Task: estimate the r²SCAN result for a Si–Sr defect pair (Si(Hf)–Sr(Hf)) in monoclinic HfO2 (P21/c) (charge -2, C1 symmetry, local vibrational mode: the 2nd highest of 3).
Answer: fraction of the mode's kinetic energy on one O atom 1.66 Å from the defect Si atom 0.38, fraction of the mode's kinetic energy on one O atom 1.67 Å from the defect Si atom 0.28 and fraction of the mode's kinetic energy localized on the defect's Si atom 0.23

Task: estimate the r²SCAN result for a F–F defect pair (F(N)–F(N)) in GaN (gallium nitride) (charge +2, C1 symmetry, local vibrational mode: the highest of 2, in a phonon gap).
Answer: mode kinetic energy fraction on the defect F with the shorter nearest-neighbor F–Ga distance 0.59, kinetic energy distribution (KED) fraction for one gallium atom 2.02 Å from the defect's fluorine 0.11, fractional contribution to the mode's kinetic energy from the defect fluorine atom whose nearest gallium neighbour is further away 0.08, kinetic energy distribution (KED) fraction for one gallium atom 2.11 Å from the defect's fluorine 0.04 and angle of the mode eigenvector to the c axis at the defect fluorine atom lying closer to its nearest gallium neighbour 71 °

Task: estimate the r²SCAN result for N at an interstitial site (N(i)) in monoclinic ZrO2 (P21/c) (charge +2, C1 symmetry, local vibrational mode: the highest of 2).
Answer: fraction of the mode's kinetic energy localized on the defect's N atom 0.63, fraction of the mode's kinetic energy on one O atom 1.36 Å from the defect N atom 0.22 and fraction of the mode's kinetic energy on one O atom 1.37 Å from the defect N atom 0.14

Q: What does r²SCAN give for interstitial H in α-quartz SiO2 (P3221) (charge +1, C1 symmetry, local vibrational mode: the highest of 2, mainly a stretch of O-H) (remark: may depend on the cell's size and k-points)?
A: The fraction of the mode's kinetic energy localized on the defect's H atom is 0.94, the fraction of the mode's kinetic energy on one O atom 1.00 Å from the defect H atom is 0.06 and the polar angle θ of the displacement relative to c (defect H) is 85 °.

Task: estimate the r²SCAN result for a N–Si defect pair (N(O)–Si(Ga)) in InGaZnO4 (indium gallium zinc oxide) (P2/m) (Ga and Zn ordered in rows, charge 0, C1 symmetry, local vibrational mode: the 2nd highest of 4, mainly a stretch of O-Si).
Answer: fraction of the mode's kinetic energy on one O atom 1.66 Å from the defect Si atom 0.54, fraction of the mode's kinetic energy localized on the defect's Si atom 0.34 and fraction of the mode's kinetic energy localized on the defect's N atom 0.04

Task: estimate the r²SCAN result for a vacancy–H defect pair (Va(Si)–H(i)) in Si (charge -1, C3v symmetry, local vibrational mode: the highest of 2, mainly a stretch of Si-H) (remark: the ground state's spin is unsure).
Answer: fraction of the mode's kinetic energy localized on the defect's H atom 0.97, kinetic energy distribution (KED) fraction for one silicon atom 1.48 Å from the defect's hydrogen 0.03 and angle of the mode eigenvector to a ⟨111⟩ axis at the defect's hydrogen atom 0 °

Q: What does r²SCAN give for a Ti–H defect pair (Ti(Si)–H(i)) in β-Si3N4 (P63/m) (charge -1, Cs symmetry, local vibrational mode: the 8th highest of 8, mostly of atoms other than the defect's H, in a phonon gap) (remark: may lie within the host's longitudinal optical band)?
A: The mode KE fraction on one Si at 1.78 Å from defect H (lower of 2 values) is 0.04.

Q: What does r²SCAN give for a H–O defect pair (H(i)–O(i)) in sapphire (Al2O3) (charge -1, C1 symmetry, local vibrational mode: the 3rd highest of 5, shared by the defect's O and H)?
A: The fraction of the mode's kinetic energy localized on the defect's H atom is 0.51, the fraction of the mode's kinetic energy on one O atom 0.99 Å from the defect H atom is 0.20, the fraction of the mode's kinetic energy localized on the defect's O atom is 0.15, the fractional contribution to the kinetic energy of the mode from one oxygen atom located 2.14 Å from the defect oxygen is 0.05 and the polar angle θ of the displacement relative to c (defect H) is 74 °.

Q: What does r²SCAN give for interstitial H in HfZrO4 (Pc) (polar orthorhombic phase, Hf and Zr in alternate (001) planes, charge +1, C1 symmetry, local vibrational mode: the highest of 3, mainly a stretch of O-H)?
A: The fraction of the mode's kinetic energy localized on the defect's H atom is 0.94 and the fraction of the mode's kinetic energy on one O atom 0.97 Å from the defect H atom is 0.06.

Q: What does r²SCAN give for H at an interstitial site (H(i)) in Ge (at the measured lattice, charge +1, D3d symmetry, local vibrational mode: the highest of 2, an asymmetric Ge-H-Ge stretch)?
A: The fraction of the mode's kinetic energy localized on the defect's H atom is 0.99 and the angle of the mode eigenvector to a ⟨111⟩ axis at the defect's hydrogen atom is 0 °.

Q: What does r²SCAN give for a H–H defect pair (H(i)–H(i)) in hafnon (HfSiO4) (charge -2, C2 symmetry, local vibrational mode: the 4th highest of 4, shared by the defect's H and H)?
A: The modal KE fraction on the other defect H is 0.51, the kinetic energy distribution (KED) fraction for one of the two H atoms in the defect is 0.44 and the angle between the c axis and the displacement of the other of the two H atoms in the defect is 25 °.

Task: estimate the r²SCAN result for Cl on C's site next to Si on C's site in 4H-SiC (P63mc) (4H polytype, charge +1, Cs symmetry, local vibrational mode: the 3rd highest of 3, mainly a stretch of Si-Si, in a phonon gap) (remark: the structure may be metastable in r2SCAN).
Answer: fraction of the mode's kinetic energy localized on the defect's Si atom 0.34, fractional contribution to the mode kinetic energy from one Si neighbor 2.16 Å from the defect's Si 0.26, fractional contribution to the mode kinetic energy from one Si neighbor 2.12 Å from the defect's Si 0.12 and polar angle θ of the displacement relative to c (defect Si) 24 °